According to MACE-MPA-0 (machine-learned potential), MgZnSiO$_{4}$ (C2/m) has a highest Gamma-point phonon wavenumber of the calculated cell of 901.4 cm^-1.
At the r2SCAN meta-GGA level, InAl$_{3}$P$_{2}$Sb$_{2}$ (Pmm2) shows a highest Gamma-point phonon wavenumber of the calculated cell of 379.8 cm^-1.